Calculated properties

According to LDA, Rb$_{2}$VF$_{4}$ (I4/mmm) (ε$_{biax}$ = -0.5% in the (001) plane) has a net spin moment of 0.00 μB per atom.
According to r²SCAN+rVV10, LiMn$_{3}$S$_{4}$F$_{2}$ (P$\bar{3}$m1) (-2% [11$\bar{2}$0] uniaxial strain) has a net spin moment of 1.20 μB per atom.
According to MS0, Fe$_{2}$CoPd (Cmmm) has a net spin moment of 2.00 μB per atom.
According to HSE06, Fe$_{3}$Cd (Cmmm) (remark: doubtful: a reported test of magnetic order or of stability may not show what is said of it) has a net spin moment of 2.19 μB per atom.
At the HSE06 level, AuNi3 (Pm-3m) shows a net spin moment of 0.62 μB per atom. Experimentally, Ni0.75Au0.25 (alloy, Fm-3m) has a saturation moment per atom of 0.32 μB (quenched solid solution, from saturation magnetisation extrapolated to 0 K).
According to r²SCAN, KMnTe$_{2}$ (I$\bar{4}$m2) (remark: doubtful: it relaxed to a cell whose proportions differ from the given one's by over 8%) has a net spin moment of 1.00 μB per atom.
According to WC, TaZrCrRu (P4mm) has a net spin moment of 0.12 μB per atom.
According to BLYP, MnAuNi (I4mm) (remark: not the ground state) has a net spin moment of 1.39 μB per atom.